Calculated properties

r²SCAN+rVV10 gives Ba3YInS6 (R-3c) an EFG Vzz (In) of -1.67 ×10²¹ V/m², a quadrupole asymmetry parameter for indium of 0.00, an In quadrupolar coupling constant CQ (absolute value) of 31.2 MHz, a highest-frequency In NQR line of 5.20 MHz, an EFG Vzz (S) of 4.53 ×10²¹ V/m² and a quadrupole asymmetry parameter for sulfur of 0.23. r²SCAN+rVV10 predicts that Cs2SrInSb2 (#72) has an EFG Vzz (Sb) of -22.4 ×10²¹ V/m², a quadrupole asymmetry parameter for antimony of 0.89, a Sb quadrupolar coupling constant CQ (absolute value) of 294 MHz and a highest-frequency Sb NQR line of 79.3 MHz. DFT-r2SCAN predicts that Cs4PtTe (#123) has an EFG Vzz (Cs) of -0.77 ×10²¹ V/m², a quadrupole asymmetry parameter for cesium of 0.34, a Cs quadrupolar coupling constant CQ (absolute value) of 0.064 MHz, a highest-frequency Cs NQR line of 0.013 MHz, an EFG Vzz (Te) of 0.33 ×10²¹ V/m² and a quadrupole asymmetry parameter for tellurium of 0.00. DFT-r2SCAN predicts that Sc6Fe (Pnma) has an EFG Vzz (Fe) of 0.98 ×10²¹ V/m² and a quadrupole asymmetry parameter for iron of 0.81.